ordered MgSi0.5Ge0.5O3 in No. 146 was studied in DFT (PBE), where its mixing enthalpy with respect to R32 MgGeO3 and R32 MgSiO3 equals -0.657 meV per atom.